DFT results

According to DFT (r2SCAN), the (01-12) Ba<sub>3</sub>In<sub>4</sub>O<sub>9</sub> surface (R32, #155) has a γ<sub>surf</sub> of 0.83 J m-2. At the DFT (r2SCAN) level, the (001) surface of Co4In13 (C2/m) shows a γ<sub>surf</sub> of 0.54 J m-2. According to DFT (r2SCAN), the (110) BaSr<sub>4</sub>U<sub>3</sub>O<sub>14</sub> surface (Cmce, #64) has a γ<sub>surf</sub> of 1.03 J m-2. According to r²SCAN+rVV10, the (10-1) surface of In7AlSe20 (Cm) (remark: may be polar) has a γ<sub>surf</sub> of 0.23 J m-2. According to DFT (r2SCAN), the (20-21) YPdSn surface (P-62m, #189) has a γ<sub>surf</sub> of 1.20 J m-2. According to DFT (r2SCAN), the (010) surface of Mn3Fe3Ga2 (Pmmm) has a γ<sub>surf</sub> of 1.89 J m-2. At the DFT (r2SCAN) level, the TbNi2Si2 (112) surface (I4/mmm, #139) (without spin polarization) shows a γ<sub>surf</sub> of 1.82 J m-2. At the DFT (r2SCAN) level, the (101) MnPd<sub>7</sub>Ge<sub>2</sub> surface (I4/mmm, #139) shows a γ<sub>surf</sub> of 1.40 J m-2.